Simulation summary

## BAl3N2P2 (space group P3m1)
HSE06 hybrid DFT results
remark: doubtful: it includes the strain energy of another functional's geometry
formation energy: -0.33 eV per atom

## Pt7Co (space group Fm-3m)
DFT (PBEsol) results
formation energy: -0.02 eV per atom